Computed values

crystal & symmetry & case & measured & functional & remark & result \\
\hline
RuSiTi & Pnma & sheared by +4.5% between the [001] and [010] axes & - & PBE & - & density of electronic states g(E) within roughly 0.4 eV on either side of the Fermi level 0.619 states/eV per atom; E_strained − E_unstrained 9.457 meV/atom; shear stress 4.517 GPa \\
Hf3MoN6Ti2 & C2/m & - & - & r2SCAN & - & density of electronic states g(E) within roughly 0.4 eV on either side of the Fermi level 0.407 states/eV per atom \\
Re2S3Se & Pm & - & - & r2SCAN+rVV10 & - & density of electronic states g(E) within roughly 0.4 eV on either side of the Fermi level 0.272 states/eV per atom \\
HfTi7Si8 & Pm & -4.5% biaxial strain in the (001) plane & - & PBE & - & density of electronic states g(E) within roughly 0.4 eV on either side of the Fermi level 0.417 states/eV per atom \\
magnetite (ferroferric oxide) & - & - & ordered moment 3.6 μB (single crystal, for Fe, 298 K, B (octahedral) site, possibly 1.2% Ti, room temperature uncertain) & PBE & not the ground state & density of electronic states g(E) within roughly 0.4 eV on either side of the Fermi level 0.967 states/eV per atom; spin polarization around the Fermi energy -31.32 %; largest local magnetic moment (spin contribution) 3.877 Bohr magnetons \\
Al2La3O9Ti & Cmmm & +1.6% (001) biaxial strain & - & PBEsol & - & density of electronic states g(E) within roughly 0.4 eV on either side of the Fermi level 0.257 states/eV per atom; spin polarization around the Fermi energy 35.56 %; largest local magnetic moment (spin contribution) 0.627 Bohr magnetons; E_strained − E_unstrained 6.070 meV/atom; average in-plane stress (tensile positive) 5.551 GPa \\
FeNi4Se8Y & F-43m & under 4.5 GPa pressure & - & PBE & - & density of electronic states g(E) within roughly 0.4 eV on either side of the Fermi level 0.631 states/eV per atom; largest local magnetic moment (spin contribution) 2.676 Bohr magnetons \\
ordered TiGa0.5Al0.5 & Pmm2 & - & - & rev-vdW-DF2 & - & density of electronic states g(E) within roughly 0.4 eV on either side of the Fermi level 0.773 states/eV per atom \\
NbS2Se6Sn3 & P3m1 & - & - & PBE+D3(BJ) & - & density of electronic states g(E) within roughly 0.4 eV on either side of the Fermi level 0.250 states/eV per atom \\
ordered Zr0.25Hf0.75Si2 & C222 & - & - & revPBE & - & density of electronic states g(E) within roughly 0.4 eV on either side of the Fermi level 0.313 states/eV per atom \\
IrMn2Pd & C2/m & (001) biaxial strain, ε∥ = +2%, ε⊥ = 0 & - & PBEsol & - & density of electronic states g(E) within roughly 0.4 eV on either side of the Fermi level 0.953 states/eV per atom; largest local magnetic moment (spin contribution) 3.221 Bohr magnetons; E_strained − E_unstrained 12.70 meV/atom; average in-plane stress (tensile positive) 7.350 GPa \\
O8TiV2W & Pm & sheared by +1.8% between the [010] and [001] axes & - & PBE & - & density of electronic states g(E) within roughly 0.4 eV on either side of the Fermi level 0.389 states/eV per atom; spin polarization around the Fermi energy 69.29 %; largest local magnetic moment (spin contribution) 1.543 Bohr magnetons; E_strained − E_unstrained 1.138 meV/atom; shear stress 1.885 GPa \\
ZnMn2Te4 & Fd-3m & - & - & LDA & - & density of electronic states g(E) within roughly 0.4 eV on either side of the Fermi level 0.645 states/eV per atom; spin polarization around the Fermi energy 8.56 %; largest local magnetic moment (spin contribution) 3.699 Bohr magnetons \\
Nb5P7Ta2 & C2/m & - & - & PBE & - & density of electronic states g(E) within roughly 0.4 eV on either side of the Fermi level 0.598 states/eV per atom \\
Li7Sn2 & Cmmm & +1.5% [010] uniaxial strain, lateral dimensions fixed & - & rev-vdW-DF2 & - & density of electronic states g(E) within roughly 0.4 eV on either side of the Fermi level 0.179 states/eV per atom; E_strained − E_unstrained 0.817 meV/atom; uniaxial stress (+ tensile, − compressive) 0.914 GPa \\
titanium phosphide & P-6m2 & - & - & LDA & - & density of electronic states g(E) within roughly 0.4 eV on either side of the Fermi level 0.988 states/eV per atom; spin polarization around the Fermi energy 0.28 %; largest local magnetic moment (spin contribution) 0.408 Bohr magnetons; structural energy difference relative to the P63/mmc form 88.28 meV/atom \\
PdSb2 & Pa-3 & - & - & PBE & doubtful & density of electronic states g(E) within roughly 0.4 eV on either side of the Fermi level 0.307 states/eV per atom \\
C4Ta3Zr & C2/m & +0.5% (001) biaxial strain & - & r2SCAN & - & density of electronic states g(E) within roughly 0.4 eV on either side of the Fermi level 0.277 states/eV per atom; E_strained − E_unstrained 1.195 meV/atom; average in-plane stress (tensile positive) 3.416 GPa \\
CuLiSb6Zr4 & I-42m & -3% strain applied along the [110] axis & - & r2SCAN & - & density of electronic states g(E) within roughly 0.4 eV on either side of the Fermi level 0.496 states/eV per atom \\
AgCu2Ni3Sn2 & Cmmm & +1.6% (100) biaxial strain & - & revPBE & - & density of electronic states g(E) within roughly 0.4 eV on either side of the Fermi level 0.522 states/eV per atom \\
HgSe2 & Pa-3 & - & - & PBEsol & - & density of electronic states g(E) within roughly 0.4 eV on either side of the Fermi level 0.230 states/eV per atom; c11 48.77 GPa; c12 54.82 GPa; c44 14.44 GPa \\
Ge2O3Sn & P4/mmm & - & - & PBEsol & - & density of electronic states g(E) within roughly 0.4 eV on either side of the Fermi level 0.268 states/eV per atom \\
ZrRuCo5Ge6 & Cmm2 & - & - & PBEsol & - & density of electronic states g(E) within roughly 0.4 eV on either side of the Fermi level 0.734 states/eV per atom \\
CNNbTa & P-6 & +1.5% (11-20) biaxial strain & - & PBE & - & density of electronic states g(E) within roughly 0.4 eV on either side of the Fermi level 0.357 states/eV per atom; E_strained − E_unstrained 8.056 meV/atom; average in-plane stress (tensile positive) 7.379 GPa \\
LiAuSb & P-43m & - & - & LDA & - & density of electronic states g(E) within roughly 0.4 eV on either side of the Fermi level 0.445 states/eV per atom \\
CoHg3O4 & Cm & - & - & r2SCAN & - & density of electronic states g(E) within roughly 0.4 eV on either side of the Fermi level 0.292 states/eV per atom; largest local magnetic moment (spin contribution) 2.296 Bohr magnetons \\
ordered Ta0.25Nb0.75O2 & Pmmm & +1.5% (001) biaxial strain & - & r2SCAN & - & density of electronic states g(E) within roughly 0.4 eV on either side of the Fermi level 0.460 states/eV per atom; average in-plane stress (tensile positive) 8.141 GPa \\
SnSi11 & P3m1 & on the lattice of GeSi11 & - & r2SCAN & doubtful & density of electronic states g(E) within roughly 0.4 eV on either side of the Fermi level 0.059 states/eV per atom \\
ordered Ta0.5Nb0.5C & P-6 & - & - & SCAN & - & density of electronic states g(E) within roughly 0.4 eV on either side of the Fermi level 0.527 states/eV per atom \\
CIn2Pt10Te & Pmmm & - & - & PBE & - & density of electronic states g(E) within roughly 0.4 eV on either side of the Fermi level 0.362 states/eV per atom \\
ordered ReSe0.25Te1.75 & P3m1 & - & - & PBEsol & - & density of electronic states g(E) within roughly 0.4 eV on either side of the Fermi level 0.821 states/eV per atom; spin polarization around the Fermi energy 0.89 %; largest local magnetic moment (spin contribution) 0.057 Bohr magnetons \\
CoIn3 & P4_2/mnm & -0.75% (001) biaxial strain & - & AM05 & - & density of electronic states g(E) within roughly 0.4 eV on either side of the Fermi level 0.441 states/eV per atom \\